First-principles data

rhombohedral WSiC2 [R3m, #160] by revTPSS => mean density of states in a window of roughly ±0.2 eV centred on EF 0.396 states/eV per atom, average Fermi velocity 3.357 10⁵ m/s
trigonal HfTi2CN2 [P3m1, #156] by LDA (VWN) => mean density of states in a window of roughly ±0.2 eV centred on EF 0.356 states/eV per atom
rhombohedral GaInSe2Te [R3m, #160] by r²SCAN+rVV10 => mean density of states in a window of roughly ±0.2 eV centred on EF 0.201 states/eV per atom
trigonal In2Au [P-3m1, #164] by AM05 => mean density of states in a window of roughly ±0.2 eV centred on EF 0.348 states/eV per atom, average Fermi velocity 11.21 10⁵ m/s